First-principles data

* amorphous Ga-Zn mixed oxide with a molar Ga-to-Zn ratio of 5:1, O atom (neighbours Ga at 1.89 Å (which has 4 O), Ga at 1.90 Å (4 O), Ga at 2.02 Å (5 O), Ga at 2.05 Å (5 O); 3.69 Å from the defect) at an O vacancy (charge +2; the missing O was bonded to 3 Ga; nearest metals Ga at 1.8 Å, Ga at 1.9 Å, Ga at 2.6 Å, Ga at 3.2 Å and Ga at 3.3 Å), spectrum broadened by 1 eV, photon energies calibrated using the experimental ZnO peak: r2SCAN with a full core hole (remark: such values missed their lab check; a learned potential made the glass; includes a lasting rearrangement of the glass) onset of the O K-edge absorption (where the cross-section reaches 0.25 Mb) 533.57 eV, centroid of the O K-edge absorption (over 528 to 548 eV) 538.94 eV, peak energy of the O K-edge absorption (1st of 3 peaks) 536.0 eV, peak energy of the O K-edge absorption (2nd of 3 peaks) 538.0 eV, peak energy of the O K-edge absorption (3rd of 3 peaks) 540.1 eV
* a-InGaZnO (In:Ga:Zn = 1:4:1), O atom (neighbours Ga at 1.79 Å (which has 4 O), Ga at 1.84 Å (5 O), Ga at 2.08 Å (6 O)), quenched sample no. 1, free of defects, convolved with a 1 eV broadening function, energies calibrated on the observed peak of ZnO: r2SCAN with half a core hole (remark: such values missed their lab check; a learned potential made the glass) onset of the O K-edge absorption (where the cross-section reaches 0.25 Mb) 532.89 eV, centroid of the O K-edge absorption (over 528 to 548 eV) 539.48 eV, peak energy of the O K-edge absorption (1st of 3 peaks) 535.3 eV, peak energy of the O K-edge absorption (2nd of 3 peaks) 539.1 eV, peak energy of the O K-edge absorption (3rd of 3 peaks) 543.7 eV
* a-InGaZnO (In:Ga:Zn = 3:2:1), O atom (neighbours In at 2.08 Å (which has 4 O), In at 2.10 Å (6 O), In at 2.11 Å (5 O), In at 2.23 Å (6 O); 2.82 Å from the defect) at an O vacancy (charge +2; the missing O was bonded to 4 In; nearest metals In at 2.4 Å, In at 2.6 Å, In at 2.6 Å, In at 2.7 Å and Ga at 3.8 Å), spectrum broadened by 1 eV, photon energies calibrated using the experimental ZnO peak: LAK with a full core hole on r2SCAN geometries (remark: such values missed their lab check; a learned potential made the glass) onset of the O K-edge absorption (where the cross-section reaches 0.25 Mb) 531.75 eV, centroid of the O K-edge absorption (over 528 to 548 eV) 538.67 eV, peak energy of the O K-edge absorption (1st of 4 peaks) 534.2 eV, peak energy of the O K-edge absorption (2nd of 4 peaks) 536.0 eV, peak energy of the O K-edge absorption (3rd of 4 peaks) 537.4 eV, peak energy of the O K-edge absorption (4th of 4 peaks) 540.3 eV
* amorphous Ga-Zn mixed oxide with a molar Ga-to-Zn ratio of 1:2, random O atom, non-defective: r2SCAN with half a core hole (remark: such values missed their lab check; a learned potential made the glass) onset of the O K-edge absorption (where the cross-section reaches 0.25 Mb, with 1 eV broadening, calibrated to ZnO's measured peak, mean over 56 sites) 532.42 eV, onset of the O K-edge absorption (where the cross-section reaches 0.25 Mb, with 1 eV broadening, calibrated to ZnO's measured peak, lowest of 56 sites) 531.37 eV, onset of the O K-edge absorption (where the cross-section reaches 0.25 Mb, with 1 eV broadening, calibrated to ZnO's measured peak, highest of 56 sites) 533.28 eV, scatter (1σ) of the onset of the O K-edge absorption (over 56 sites) 0.39 eV, onset of the O K-edge absorption (where the cross-section reaches 0.25 Mb, with 1 eV broadening, calibrated to ZnO's measured peak, mean over the 12 sites where it's bonded to 2 Ga and 1 Zn) 532.68 eV, onset of the O K-edge absorption (where the cross-section reaches 0.25 Mb, with 1 eV broadening, calibrated to ZnO's measured peak, mean over the 5 sites where it's bonded to 2 Ga and 2 Zn) 532.65 eV
* amorphous In-Ga mixed oxide with a molar In-to-Ga ratio of 2:1, O atom (neighbours Ga at 1.87 Å (which has 4 O), Ga at 1.91 Å (4 O), In at 2.33 Å (6 O), In at 2.37 Å (7 O); 3.96 Å from the defect) at an O vacancy (charge 0; the missing O was bonded to 3 In and 1 Ga; nearest metals In at 2.0 Å, In at 2.1 Å, In at 2.1 Å, Ga at 2.3 Å and Ga at 4.0 Å), spectrum broadened by 1 eV, photon energies calibrated using the experimental ZnO peak: r2SCAN with a full core hole (remark: such values missed their lab check; a learned potential made the glass; it may ionize in a larger cell) onset of the O K-edge absorption (where the cross-section reaches 0.25 Mb) 532.32 eV, centroid of the O K-edge absorption (over 528 to 548 eV) 538.80 eV, peak energy of the O K-edge absorption (1st of 4 peaks) 533.8 eV, peak energy of the O K-edge absorption (2nd of 4 peaks) 536.7 eV, peak energy of the O K-edge absorption (3rd of 4 peaks) 541.7 eV, peak energy of the O K-edge absorption (4th of 4 peaks) 546.4 eV
* amorphous In-Ga-Zn oxide (In:Ga:Zn = 3:1:2), O atom (neighbours Ga at 1.87 Å (which has 4 O), Zn at 1.97 Å (4 O), In at 2.13 Å (5 O)), defect-free, quenched sample 5, 1 eV broadening, energy scale calibrated to ZnO's measured peak: r2SCAN with a full core hole (remark: such values missed their lab check; a learned potential made the glass) onset of the O K-edge absorption (where the cross-section reaches 0.25 Mb) 532.00 eV, centroid of the O K-edge absorption (over 528 to 548 eV) 538.51 eV, peak energy of the O K-edge absorption (1st of 3 peaks) 534.4 eV, peak energy of the O K-edge absorption (2nd of 3 peaks) 539.0 eV, peak energy of the O K-edge absorption (3rd of 3 peaks) 546.1 eV
* a-InGaZnO (In:Ga:Zn = 5:1:3), O atom (neighbours Zn at 1.90 Å (which has 4 O), Zn at 1.94 Å (4 O), Zn at 1.95 Å (4 O), In at 2.64 Å (6 O)), quenched sample no. 6, free of defects, convolved with a 1 eV broadening function, energies calibrated on the observed peak of ZnO: r2SCAN with a full core hole (remark: such values missed their lab check; a learned potential made the glass) onset of the O K-edge absorption (where the cross-section reaches 0.25 Mb) 531.83 eV, centroid of the O K-edge absorption (over 528 to 548 eV) 538.50 eV, peak energy of the O K-edge absorption (1st of 3 peaks) 533.6 eV, peak energy of the O K-edge absorption (2nd of 3 peaks) 536.6 eV, peak energy of the O K-edge absorption (3rd of 3 peaks) 541.4 eV
* amorphous Ga-Zn oxide (Ga:Zn = 1:1), O atom (neighbours Zn at 1.90 Å (which has 4 O), Zn at 1.91 Å (4 O), Zn at 1.93 Å (4 O)), defect-free, quenched sample 6, 1 eV broadening, energy scale calibrated to ZnO's measured peak: r2SCAN with half a core hole (remark: such values missed their lab check; a learned potential made the glass) onset of the O K-edge absorption (where the cross-section reaches 0.25 Mb) 531.59 eV, centroid of the O K-edge absorption (over 528 to 548 eV) 538.81 eV, peak energy of the O K-edge absorption (1st of 5 peaks) 534.2 eV, peak energy of the O K-edge absorption (2nd of 5 peaks) 536.8 eV, peak energy of the O K-edge absorption (3rd of 5 peaks) 540.0 eV, peak energy of the O K-edge absorption (4th of 5 peaks) 542.8 eV